Calculated properties

LiNiSn2 (R3m) | r2SCAN | calculated band gap 0.00 eV
YMoC<sub>2</sub> (Pnma), (001) face | r2SCAN | work function 4.43 eV